DFT results

Q: What does rev-vdW-DF2 give for Ir(EtCp)(cod) adsorbed on Ir(111) (cod: 1,5-cyclooctadiene)?
A: The zero-point energy change on adsorption (ΔZPE) is -0.01 eV, the adsorbate net charge from Bader charge analysis is 0.36 e, the work function shift on adsorption at 1 adsorbate per 1.61 nm² is -1.56 eV and the highest adsorbate normal-mode frequency (harmonic approximation) is 3129 cm⁻¹.

Q: What does rev-vdW-DF2 give for SiBr3Cl adsorbed on Si-terminated NbSi2(10-12)?
A: The zero-point energy change on adsorption (ΔZPE) is 0.02 eV, the adsorbate net charge from Bader charge analysis is -0.04 e, the work function shift on adsorption at 1 adsorbate per 1.53 nm² is -0.08 eV and the highest adsorbate normal-mode frequency (harmonic approximation) is 562 cm⁻¹.

Task: estimate the rev-vdW-DF2 result for surface-bound CH<sub>3</sub>Cl on (210)-oriented TiSi (silicon termination, axial lengths b < c < a).
Answer: zero-point energy change on adsorption (ΔZPE) 0.03 eV, adsorbate net charge from Bader charge analysis -0.05 e, work function shift on adsorption at 1 adsorbate per 0.97 nm² -0.67 eV and highest adsorbate normal-mode frequency (harmonic approximation) 3085 cm⁻¹

Q: What does rev-vdW-DF2 give for CH2CO adsorbed on Co(0001)?
A: The zero-point energy change on adsorption (ΔZPE) is 0.03 eV, the adsorbate net charge from Bader charge analysis is -0.72 e, the work function shift on adsorption at 1 adsorbate per 0.85 nm² is -0.14 eV and the highest adsorbate normal-mode frequency (harmonic approximation) is 3007 cm⁻¹.

Q: What does rev-vdW-DF2 give for the CH<sub>2</sub>NH adsorbate on the N/Ti-terminated TiN(100) facet?
A: The zero-point energy change on adsorption (ΔZPE) is 0.06 eV, the adsorbate net charge from Bader charge analysis is -0.16 e, the work function shift on adsorption at 1 adsorbate per 1.07 nm² is -0.39 eV and the highest adsorbate normal-mode frequency (harmonic approximation) is 3353 cm⁻¹.

Task: estimate the rev-vdW-DF2 result for cyclic CH<sub>2</sub>CH<sub>2</sub>CH<sub>2</sub>CH<sub>2</sub>CH<sub>2</sub>CH<sub>2</sub> adsorbed on the Ru(10-15) surface.
Answer: zero-point energy change on adsorption (ΔZPE) -0.06 eV, adsorbate net charge from Bader charge analysis -0.01 e, work function shift on adsorption at 1 adsorbate per 1.35 nm² -0.53 eV and highest adsorbate normal-mode frequency (harmonic approximation) 2965 cm⁻¹

Q: What does rev-vdW-DF2 give for H<sub>2</sub>/Mo(321)?
A: The zero-point energy change on adsorption (ΔZPE) is 0.09 eV, the adsorbate net charge from Bader charge analysis is -0.19 e, the work function shift on adsorption at 1 adsorbate per 1.11 nm² is -0.03 eV and the highest adsorbate normal-mode frequency (harmonic approximation) is 2406 cm⁻¹.

Q: What does rev-vdW-DF2 give for Al(CH3CH(CH2)CH3)F2 adsorbed on Al/Co-terminated CoAl(110)?
A: The zero-point energy change on adsorption (ΔZPE) is -0.04 eV, the adsorbate net charge from Bader charge analysis is -0.35 e, the work function shift on adsorption at 1 adsorbate per 0.91 nm² is -0.21 eV and the highest adsorbate normal-mode frequency (harmonic approximation) is 2990 cm⁻¹.

Q: What does rev-vdW-DF2 give for adsorbed SiI<sub>4</sub> on Si-terminated tetragonal MoSi<sub>2</sub>(112) (remark: an adsorbate has partly split; some starts fell apart, so it may be short-lived)?
A: The zero-point energy change on adsorption (ΔZPE) is -0.02 eV, the adsorbate net charge from Bader charge analysis is -0.73 e, the work function shift on adsorption at 1 adsorbate per 1.24 nm² is 0.33 eV and the highest adsorbate normal-mode frequency (harmonic approximation) is 284 cm⁻¹.

Task: estimate the rev-vdW-DF2 result for chd adsorbed on Al-terminated γ-TiAl(110) (chd: 1,3-cyclohexadiene).
Answer: zero-point energy change on adsorption (ΔZPE) 0 eV, adsorbate net charge from Bader charge analysis -0.22 e, work function shift on adsorption at 1 adsorbate per 1.37 nm² -0.52 eV and highest adsorbate normal-mode frequency (harmonic approximation) 3089 cm⁻¹

Task: estimate the rev-vdW-DF2 result for BH<sub>2</sub>Br/W(110).
Answer: zero-point energy change on adsorption (ΔZPE) 0.03 eV, adsorbate net charge from Bader charge analysis -0.77 e, work function shift on adsorption at 1 adsorbate per 1.14 nm² -0.23 eV and highest adsorbate normal-mode frequency (harmonic approximation) 1985 cm⁻¹

Q: What does rev-vdW-DF2 give for MoO<sub>2</sub>Br on Si-terminated Mo<sub>3</sub>Si(110)?
A: The zero-point energy change on adsorption (ΔZPE) is 0.03 eV, the adsorbate net charge from Bader charge analysis is -1.97 e, the work function shift on adsorption at 1 adsorbate per 1.35 nm² is 0.33 eV and the highest adsorbate normal-mode frequency (harmonic approximation) is 640 cm⁻¹.

Q: What does rev-vdW-DF2 give for PH<sub>3</sub>/Rh(211)?
A: The zero-point energy change on adsorption (ΔZPE) is 0.09 eV, the adsorbate net charge from Bader charge analysis is 0.24 e, the work function shift on adsorption at 1 adsorbate per 1.07 nm² is -0.50 eV and the highest adsorbate normal-mode frequency (harmonic approximation) is 2336 cm⁻¹.

Task: estimate the rev-vdW-DF2 result for I adatom on Si-terminated CoSi<sub>2</sub>(111).
Answer: zero-point energy change on adsorption (ΔZPE) 0.01 eV, adsorbate net charge from Bader charge analysis -0.25 e, work function shift on adsorption at 1 adsorbate per 1.12 nm² -0.14 eV and highest adsorbate normal-mode frequency (harmonic approximation) 111 cm⁻¹

Q: What does rev-vdW-DF2 give for the CH<sub>3</sub>CHNCH<sub>3</sub> adsorbate on the Al/Rh-terminated RhAl(110) facet?
A: The zero-point energy change on adsorption (ΔZPE) is 0.04 eV, the adsorbate net charge from Bader charge analysis is -0.74 e, the work function shift on adsorption at 1 adsorbate per 1.01 nm² is -0.58 eV and the highest adsorbate normal-mode frequency (harmonic approximation) is 3015 cm⁻¹.

Q: What does rev-vdW-DF2 give for Ti(CH3)2Cp2 adsorbed on Si-terminated C54-TiSi2(111)?
A: The zero-point energy change on adsorption (ΔZPE) is 0 eV, the adsorbate net charge from Bader charge analysis is -0.02 e, the work function shift on adsorption at 1 adsorbate per 1.82 nm² is -0.36 eV and the highest adsorbate normal-mode frequency (harmonic approximation) is 3161 cm⁻¹.